Computed values

Task: estimate the r²SCAN+rVV10 result for C$_{10}$H$_8$CuN$_2$O$_6$V$_2$ (space group P$\bar{1}$).
Answer: heat of formation -0.7 eV atom⁻¹

Task: estimate the r2SCAN result for SrNi$_3$P$_3$ (space group Pm$\bar{3}$n).
Answer: heat of formation -0.7 eV atom⁻¹